Calculated properties

PET-OMAD-S+D3(BJ) (machine-learned potential) predicts that In3PAs2 [Imm2] (under biaxial strain of -1.6% in the (001) plane) has an energy relative to the unstrained cell of 3.221 meV/atom and a mean in-plane stress, positive in tension of -1.242 GPa.
Stillinger-Weber (force field) predicts that Hg8SeTe7 [Pmm2] (under biaxial strain of -1.2% in the (001) plane) has an energy relative to the unstrained cell of 1.496 meV/atom and a mean in-plane stress, positive in tension of -0.609 GPa.
MACE-MPA-0 (machine-learned potential) gives Sr4WSnO8 [P4/mmm] (under uniaxial strain of +1.5% in the [100] direction) an energy relative to the unstrained cell of 1.728 meV/atom and a uniaxial stress, positive in tension of 2.399 GPa.
MACE-MPA-0 (machine-learned potential) gives Ga4Al3SbAs6 [R3m] (+2.25% shear strain between [11-20] and [0001]) an energy relative to the unstrained cell of 1.027 meV/atom and a shear stress of 0.599 GPa.
PBEsol gives Pt2Ge2TeSe [P2_1] (under uniaxial strain of +1% in the [010] direction) an energy relative to the unstrained cell of 1.223 meV/atom and a uniaxial stress, positive in tension of 2.144 GPa.
PET-MAD-S 1.6 (machine-learned potential) gives In5AsSb4 [R3m] ((0001)-plane biaxial strain: +4.5%, cell clamped out of plane) an energy relative to the unstrained cell of 42.09 meV/atom and a mean in-plane stress, positive in tension of 4.065 GPa.
rev-vdW-DF2 gives Sn2SeTe [Cm] (under uniaxial strain of +0.5% in the [100] direction) an energy relative to the unstrained cell of 0.108 meV/atom and a uniaxial stress, positive in tension of 0.255 GPa.
r2SCAN+rVV10 gives TiNi5Cu2 [I4/mmm] (under biaxial strain of +0.8% in the (001) plane) an energy relative to the unstrained cell of 0.684 meV/atom and a mean in-plane stress, positive in tension of 1.244 GPa.
PET-MAD-S 1.6 (machine-learned potential) predicts that W2GeSn3 [Cm] (under +4.5% shear between [010] and [001]) has an energy relative to the unstrained cell of 17.42 meV/atom and a shear stress of 6.739 GPa.
PBEsol predicts that Pb7S3SeTe3 [R3m] (under biaxial strain of -3% in the (10-10) plane) has an energy relative to the unstrained cell of 13.80 meV/atom and a mean in-plane stress, positive in tension of -2.497 GPa.
PBEsol predicts that SrB2PbO6 [R-3] (+1.5% biaxial strain in the (0001) plane) has an energy relative to the unstrained cell of 3.027 meV/atom and a mean in-plane stress, positive in tension of 2.722 GPa.
r²SCAN predicts that CaWMnP2 [I-4m2] (-1% uniaxial strain along [100]) (remark: doubtful) has an energy relative to the unstrained cell of 0.349 meV/atom and a uniaxial stress, positive in tension of -0.550 GPa.
r²SCAN gives KYbBr3 [Pm-3m] (under biaxial strain of -0.75% in the (111) plane) (remark: 4f levels left out) an energy relative to the unstrained cell of 0.444 meV/atom and a mean in-plane stress, positive in tension of -0.257 GPa.
PET-MAD-S 1.6 (machine-learned potential) predicts that Ge2N2O [Cmc2_1] (under uniaxial strain of -1.5% in the [100] direction) has an energy relative to the unstrained cell of 1.592 meV/atom and a uniaxial stress, positive in tension of -2.466 GPa.
PBEsol gives Pb6CdS7 [I4/mmm] (-0.5% biaxial strain in the (001) plane) an energy relative to the unstrained cell of 0.673 meV/atom and a mean in-plane stress, positive in tension of -0.776 GPa.
r²SCAN predicts that Pb2ZrSnO6 [Pm] ((001)-plane biaxial strain: +1.5%, cell clamped out of plane) (remark: doubtful) has an energy relative to the unstrained cell of 5.629 meV/atom.
MACE-MPA-0 (machine-learned potential) gives TiVFeCo [F-43m] (+0.8% biaxial strain in the (001) plane) an energy relative to the unstrained cell of 0.741 meV/atom and a mean in-plane stress, positive in tension of 1.228 GPa.
r²SCAN gives MgPb4S5 [R-3m] (-1.5% uniaxial strain along [11-20], other dimensions held) an energy relative to the unstrained cell of 1.767 meV/atom and a uniaxial stress, positive in tension of -1.476 GPa.
PET-MAD-S 1.6 (machine-learned potential) predicts that Au8Ag3 [C2/m] (under biaxial strain of -1.5% in the (001) plane) has an energy relative to the unstrained cell of 2.803 meV/atom and a mean in-plane stress, positive in tension of -1.645 GPa.
PET-OMat-S+D3(BJ) (machine-learned potential) predicts that Ba4PbSeI2 [P2/m] (-4.5% biaxial strain in the (001) plane, other dimensions held) has an energy relative to the unstrained cell of 27.68 meV/atom and a mean in-plane stress, positive in tension of -2.550 GPa.
rev-vdW-DF2 predicts that RbLiSe [P4/nmm] (-2.4% uniaxial strain along [100]) has an energy relative to the unstrained cell of 1.885 meV/atom and a uniaxial stress, positive in tension of -0.965 GPa.
CHGNet 0.3.0+D3(BJ) (machine-learned potential) predicts that Cd2SeTe [P-4m2] (+1% uniaxial strain along [100]) has an energy relative to the unstrained cell of 0.115 meV/atom and a uniaxial stress, positive in tension of 0.083 GPa.
SevenNet-l3i5 (machine-learned potential) predicts that Mo2Cr2C3 [C2/m] (under uniaxial strain of +0.75% in the [010] direction) has an energy relative to the unstrained cell of 0.322 meV/atom and a uniaxial stress, positive in tension of 1.225 GPa.
MACE-MPA-0 (machine-learned potential) gives Sr2IrInO6 [C2/m] ((001)-plane biaxial strain: +1.5%, cell clamped out of plane) an energy relative to the unstrained cell of 5.303 meV/atom and a mean in-plane stress, positive in tension of 4.031 GPa.